{"compound": "yttrium scandium gallium nitride (YScGa4N6)", "space_group": "Cm", "system": "C substituting for N (site 3 of 4), C doping level: 16.7%", "method": "AM05", "calculated HOMO-LUMO gap [eV]": 0.000}
{"compound": "wurtzite cadmium telluride", "system": "neutral Te monovacancy, supercell size: 36 atoms", "method": "r2SCAN meta-GGA", "calculated HOMO-LUMO gap [eV]": 1.250}
{"compound": "carbon", "system": "sheet", "method": "HSE03", "calculated HOMO-LUMO gap [eV]": 0.000}
{"compound": "indium gallium arsenide (In2GaAs3)", "space_group": "Cm", "system": "ε_biaxial = -1%, strain plane (001)", "method": "DFT-LDA", "calculated HOMO-LUMO gap [eV]": 0.000}
{"compound": "TaNb5N6", "space_group": "Pmm2", "method": "DFT-LDA", "calculated HOMO-LUMO gap [eV]": 0.000}
{"compound": "Cd5S2SeTe2", "space_group": "Cm", "system": "P substituting for S (site 2 of 2), 1 in 6", "method": "DFT-LDA", "calculated HOMO-LUMO gap [eV]": 0.000}
{"compound": "cobalt tin sulfide (Co3Sn2S2)", "space_group": "R-3m", "method": "DFT (PBEsol)", "calculated HOMO-LUMO gap [eV]": 0.000}
{"compound": "Hg2Cd2SeTe3", "space_group": "R3m", "system": "Sb substituting for Hg (next to 4 Te), 1 in every 8 substituted", "method": "PW91", "calculated HOMO-LUMO gap [eV]": 0.000}
{"compound": "Bi2Sb2STe5", "space_group": "Cm", "system": "Sn substituting for Sb (site 1 of 2), 1 in 6", "method": "rVV10", "calculated HOMO-LUMO gap [eV]": 0.000}
{"compound": "In6PAs3Sb2", "space_group": "P3m1", "system": "Cd substituting for In (site 1 of 6), 1 in 18", "method": "r2SCAN meta-GGA", "remark": "doubtful: the moment doesn't fit the electron count, so bands are partly filled on this k-mesh", "calculated HOMO-LUMO gap [eV]": 0.000}
{"compound": "Cu2ZnGeTe4", "space_group": "I-4", "method": "r2SCAN meta-GGA", "calculated HOMO-LUMO gap [eV]": 0.026}
{"compound": "manganese(II) sulfide", "space_group": "R-3m", "system": "neutral B interstitial, supercell size: 28 atoms", "method": "RPBE", "calculated HOMO-LUMO gap [eV]": 0.087}